DFT results

crystal; space group; case; theory; remark; result
ordered Cd0.4Hg0.6S0.6Se0.4; R-3m; -; MACE-MPA-0 (machine-learned potential); without LO-TO splitting; highest optical phonon frequency at Γ 211 1/cm
Ti3Ni3PtSb4; Cm; -; DFT (PBEsol); -; average electron effective mass 0.83 m_0
PdSnF6; R-3m; -; r2SCAN meta-GGA; -; softest optical mode frequency at q = 0 (negative if unstable) -88.72 1/cm
HfTi2Cr2N5; R3m; -2.4% biaxial strain in the (10-10) plane; r2SCAN meta-GGA; -; volume 9.4 Å^3/atom
C11H7N; P21; +1.5% biaxial strain in the (001) plane; rVV10; -; "harmonic mean of the directional hole effective masses 2.830 m_0; strain energy Es 0.299 meV per atom; mean in-plane stress (negative in compression) 0.297 GPa"
Mo3MnSn2C2; P3m1; -; PET-OMat-S (machine-learned potential); -; "C44 42.40 GPa; Poisson's ratio (Hill) 0.311; polycrystalline P-wave velocity 4.522 km s⁻¹; polycrystalline transverse sound velocity 2.367 km s⁻¹; θD from the mean sound velocity 324.6 K"
Sr3Li4Si2; C2/m; -; SG4; -; N(E) within ~0.2 eV of EF 0.406 states/eV per atom
CaInCuS3; Cmcm; -; MACE-MPA-0 (machine-learned potential); -; bulk modulus B0 51 GPa
H3CdSI3; P1; -; DFT-LDA; -; average electron effective mass 0.25 m_0
V6TeSe; P3; at 3 GPa; BLYP; -; N(E) within ~0.4 eV of EF 0.646 states/eV per atom
Pb3In4O9; R32; -; r2SCAN meta-GGA; -; "calculated density 8.563 g/cm^3; mean nearest-neighbor separation 2.221 Å; lattice constant a 5.835 Å; lattice parameter c 24.17 Å; average first-shell bond length around the Pb site 2.586 Å"
strontium metaplumbate (SrPbO3); R-3c; on the lattice of SrTiO3; HSE06 hybrid DFT; -; "mean nearest-neighbor separation 2.059 Å; mean distance d_avg of the 6 nearest atoms from the Pb site 2.006 Å"
BaAuGa2; Cmcm; -; HSE06 hybrid DFT; -; bulk modulus B0 48 GPa
Lu2ScAgO6; P-1; -; r2SCAN meta-GGA; -; median optical transition energy E_med 6.003 eV
C6H2F2N2O; P212121; -; DD-r²SCANH; -; theoretical Eg (direct) 5.028 eV
Cs2LiRuC6N6; Fm-3m; -; r2SCAN meta-GGA; -; net magnetic moment μ 0.06 μB/atom